## Fe2Co5Ni5 [C2/m, no. 12], +0.5% (010) biaxial strain
DFT (PBEsol) results
length of lattice vector a: 10.44 Å
unit cell dimension b: 3.487 Å
unit-cell edge length c: 7.779 Å
ρ_calc: 9.162 g/cm³
average nearest-neighbor distance: 2.441 Å
shortest Ni nearest-neighbour distance: 2.436 Å

## YSeO3F [P-1]
HSE06 hybrid DFT results
calculated lowest direct bandgap: 5.627 eV
median optical transition energy: 10.97 eV